Calculated properties

cubic diamond (carbon), gallium at a substitutional site, charge 0, spin 1/2, about C3v symmetry, nucleus: C with 3 C at 1.49 to 1.50 Å and 1 Ga at 1.86 Å, with the most spin / DD-PBE0 on HSE06 geometries / isotropic ¹³C hyperfine coupling constant 39.5 MHz / axial component b of the carbon-13 hyperfine tensor (A∥ = a + 2b) 39.7 MHz / ∫(ρ↑ − ρ↓) dV over the atom's Voronoi cell 0.319 electrons
InAlP2 (P-4m2), Re on Al's site / DD-RSH-CAM (remark: a charge may not be stable) / highest stable charge state 2 e
hexagonal boron nitride, magnesium substitutional on boron, at the measured lattice, charge 0, spin 1/2, about C1 symmetry, nucleus: N with 3 B at 1.44 to 1.45 Å, 2.4 Å from the atom with the most spin, mean of 2 alike / HSE / ¹⁴N isotropic hyperfine coupling constant 8.89 MHz / ¹⁴N dipolar HFCC A_dip (A∥ = A_iso + 2A_dip) 2.49 MHz / ∫(ρ↑ − ρ↓) dV over the atom's Voronoi cell 0.039 electrons / Ns↑ − Ns↓ in the atom's PAW sphere 0.004 electrons / site-projected net spin of p character (PAW sphere) 0.030 electrons
a shorted capacitor of wurtzite Ga0.67Sc0.33N (0001) between Ta-ended TaC(111) electrodes, 8 cation planes thick, ordered alloy with zigzag chains of the rarer cation, rock-salt TaC strained to fit the film, abrupt single-domain model / r2SCAN+rVV10 (remark: not checked against measurements) / minimum principal strain of the electrode matched to the film (tensile positive) 4.9 % / electrode ε1 (higher principal value, matched to film, tensile +) 5.0 %